First-principles data

r²SCAN+rVV10 run on a free-standing (010) film of 2 cation layers cut from non-polar orthorhombic (Pbcn) Hf0.5Zr0.5O2, indexed on a 4.9 × 5.7 × 5.2 Å cell, Hf and Zr in alternate planes, bare (remark: not checked against measurements; it may have no barrier to the lower form; only metastable) finished: separation of cation layers 1 and 2 (layer 1 at the face with the higher vacuum level) = 2.820 Å